Computed values

| crystal | space group | case | method | theoretical bandgap energy [eV] | lab value |
|---|---|---|---|---|---|
| CdIrF6 | R-3 | - | PBEsol+SOC | 0.30 | - |
| Zn$_2$ScIn$_3$O$_8$ | R$\bar{3}$m | - | PBEsol+U | 2.00 | - |
| RaMg$_2$Se$_3$ | Immm | - | PBEsol | 1.69 | - |
| Zr2Ir3Cd2 | R-3m | - | r²SCAN+rVV10+SOC | 0.00 | - |
| HfS6SnTi | R3, no. 146 | - | r²SCAN+D3(BJ) | 0.60 | - |
| TlInBr$_3$ | R3 | - | evGW0@PBEsol | 2.30 | - |
| Cu$_2$Ga$_2$SO$_3$ | Cm | on the lattice of Cu2In2SO3 | GW (G0W0@HSE06) | 1.87 | - |
| Ba$_2$IrCu | R3m | - | HSE03+SOC | 0.00 | - |
| Hg$_2$Zn$_4$SeTe$_5$ | P3m1 | - | HSE06 | 0.51 | - |
| InSe | C2/m | +1.5% biaxial strain in the (100) plane, other dimensions held | LDA | 0.92 | unstrained InSe (hexagonal): band gap 1.32 eV (30 K) |
| SrIrZnCd | Cm | - | HSE06 | 0.00 | - |
| Cu$_2$CdSiS$_2$Te$_2$ | C2 | +2% uniaxial strain along [001], other dimensions held | DD-r²SCANH | 1.62 | - |